DFT results

orthorhombic LiNi2 [#74] by PBEsol+SOC -> net spin moment 0.26 μ_B/atom
monoclinic MnV2S6 [#12] by HSE06+D3(BJ) (remark: doubtful) -> net spin moment 0.06 μ_B/atom
MnV5B8 [C2], -0.5% biaxial strain in the (100) plane by HSE06 -> net spin moment 0.21 μ_B/atom
tetragonal MoMn3Pd12 [#123], at 6 GPa by r2SCAN -> net spin moment 0.90 μ_B/atom
cubic Ni7Si [#225] by WC -> net spin moment 0.28 μ_B/atom
cubic MnBiO3 [#221] by TASK -> net spin moment 0.80 μ_B/atom; vs measured: MnBiO3 (phase not stated): saturation moment per atom 0.72 μB (polycrystal, bulk)
tetragonal Fe6GaTl [#123], biaxial ε∥ = +0.75%, (001) plane by HSE06 -> net spin moment 2.07 μ_B/atom
monoclinic C2CuN2Se2 [#12], at 2 GPa by SOGGA11 (remark: doubtful) -> net spin moment 0.00 μ_B/atom